First-principles data

antifluorite Mg2Ge in Fm-3m / r2SCAN+rVV10 / mean electron effective mass: 0.24 electron masses [measured: electron mass = 0.18 m_e]
lonsdaleite (C) in P63/mmc, no. 194 / revPBE+D3(BJ) / mean electron effective mass: 0.36 electron masses [measured: C (diamond, Fd-3m): electron mass = 0.386 m_e (single crystal, conductivity, time-resolved cyclotron resonance)]
Y2SnSiO7 in Cm, no. 8 / r2SCAN+rVV10 / mean electron effective mass: 0.51 electron masses
Pb2SnZrO6 in P4/mmm, no. 123 / r2SCAN / mean electron effective mass: 0.30 electron masses
Pb3F5I in Cmc21, +2.4% shear strain between [010] and [100] / PBEsol / mean electron effective mass: 0.82 electron masses
Pb2ZrTiO6 in I4/m, -1% biaxial strain in the (110) plane / PBEsol (remark: doubtful) / mean electron effective mass: 0.77 electron masses
Ba2ZnTeO6 in Fm-3m, no. 225, +1% (001) biaxial strain / PBEsol / mean electron effective mass: 0.19 electron masses
chalcopyrite ZnSiP2 in I-42d, no. 122 / GLLB-SC / mean electron effective mass: 0.36 electron masses [measured: electron mass = 0.11 m_e]
SrPbTi2O6 in I4mm, no. 107, in the unit cell of BaSrTi2O6 / PBEsol (remark: doubtful) / mean electron effective mass: 0.67 electron masses
CdZn5S3Se3 in P3m1, no. 156, [1-100]–[11-20] shear strain: +1.5% / optB88-vdW / mean electron effective mass: 0.11 electron masses
B-Ta2O5 in C2/c, no. 15, +2.25% (010) biaxial strain / PBEsol (remark: doubtful) / mean electron effective mass: 2.05 electron masses
zinc-blende SiGe in F-43m, no. 216 / optB86b-vdW (remark: doubtful: the k-points may have missed a band edge, or a crossing of bands) / mean electron effective mass: 0.28 electron masses
CaC2-type BaO2, [001]–[100] shear strain: +5.4% / PBE / mean electron effective mass: 0.60 electron masses
YSc2Al3N6 in C2/m, no. 12, +1% (001) biaxial strain / PBEsol / mean electron effective mass: 0.36 electron masses
BePdF6 in R-3, no. 148, ε_biax = -3.6% in the (0001) plane, all other strains zero / PBE (remark: doubtful) / mean electron effective mass: 3.22 electron masses
WMo4S10 in Cm, no. 8, +3% (100) biaxial strain / PBE+D3(BJ) (remark: doubtful) / mean electron effective mass: 0.61 electron masses